PBEsol predicts that InAl₅P₃N₃ (space group #156) has a VRH shear modulus G of 48.69 GPa, a VRH Young's modulus of 127.4 GPa, an elastic stiffness constant C11 of 176.4 GPa, an elastic stiffness constant C12 of 72.80 GPa, an elastic stiffness constant C13 of 65.44 GPa and an elastic stiffness constant C33 of 246.8 GPa. HSE06 predicts that TaCr₂ (space group #227) ((111) biaxial strain, ε = +1.5%) has a wavenumber of the lowest-lying optical phonon at the Brillouin zone centre (negative if imaginary) of 148.8 cm⁻¹. LDA gives NaPSe₂ (space group #166) a wavenumber of the lowest-lying optical phonon at the Brillouin zone centre (negative if imaginary) of 94.91 cm⁻¹. HSE06 gives PdMn₇ (space group #225) (remark: doubtful; without LO-TO splitting) a maximum zone-center phonon frequency (no LO-TO splitting) of 235 cm⁻¹. GFN1-xTB (tight binding) predicts that SbB₃N₄ (space group #115) has a volume of 8 Å³ per atom. SevenNet-l3i5 (machine-learned potential) predicts that BaPb₂SnTe₄ (space group #10) has a volume of 37 Å³ per atom. LDA (VWN) gives ScTaC2 (space group R-3m) an electronic density of states near the Fermi level (within about 0.2 eV) of 0.151 states/eV per atom and an average vF of 5.886 10⁵ m/s. r²SCAN predicts that CsGaTe₂ (space group #84) has a conduction-band effective mass of 0.68 m₀.